Computed values

Compound; Functional; Stark shift of the band gap [meV]
H/Ge1Si2/Cl with 1% tensile strain and hole doping of 1.65×10¹³ cm⁻²; VASP (PBE, rigid bands); 74